Computed values

Task: estimate the GGA-PBEsol result for InSbO3 (#160).
Answer: elastic Debye temperature 270.4 K